Computed values

CdZn3O4 [P3m1], N substituting for O (site 2 of 4), 1 in 16
functional: SevenNet-0 (machine-learned potential)
ΔE<sub>sub</sub>: 4.3 eV

rutile-type CrO<sub>2</sub>, Ga-on-Cr substitution, 1 out of 8
functional: PBEsol
ΔE<sub>sub</sub>: 1.3 eV

KY<sub>2</sub>CuS<sub>4</sub> [Cmcm], Cl-on-S substitution (next to 4 Y), 1 out of 16
functional: PET-OMat-S (machine-learned potential)
ΔE<sub>sub</sub>: 0.1 eV

LaB4C2 [Amm2], Cl substituting for C, 1 in 8
functional: PBEsol+D3(BJ)
remark: doubtful: it includes the strain energy of another functional's geometry
ΔE<sub>sub</sub>: 1.6 eV

WMo<sub>2</sub>TaN<sub>4</sub> [P-6m2], Mn-on-Mo substitution, 1 out of 8
functional: PET-OMat-S (machine-learned potential)
ΔE<sub>sub</sub>: 0.4 eV

In<sub>4</sub>Te<sub>2</sub>SeS [P3m1], Sb-on-S substitution, 1 out of 4
functional: rev-vdW-DF2
remark: doubtful: it includes the strain energy of another functional's geometry
ΔE<sub>sub</sub>: 1.5 eV

Ga<sub>4</sub>NAs<sub>2</sub>Sb [Pmm2], Pb-on-Ga substitution (next to 2 N), 1 out of 16
functional: PBEsol
ΔE<sub>sub</sub>: 0.2 eV

TiMoN<sub>2</sub> [C2/m], vanadium-on-Mo substitution (site 3 of 3), 1 out of 8
functional: PBEsol
ΔE<sub>sub</sub>: -1.0 eV

TiVSiGe [Pm], Zn-on-Ge substitution, ε<sub>biaxial</sub> = -0.8%, strain plane (010) in the ordered-cell basis, doping level 1/6
functional: PBE
remark: doubtful: it includes the strain energy of another functional's geometry
ΔE<sub>sub</sub>: 0.0 eV

SnC<sub>7</sub> [P-43m], Sb-on-Sn substitution, 1 out of 4
functional: PBE
ΔE<sub>sub</sub>: 1.2 eV

GaAlPAs [Pmm2], Zn substituting for Al, 1 in 8
functional: PBEsol
ΔE<sub>sub</sub>: 1.1 eV

TaAl<sub>3</sub> [Cmmm], Nb-on-Ta substitution, 1 out of 9
functional: PBEsol
ΔE<sub>sub</sub>: -0.3 eV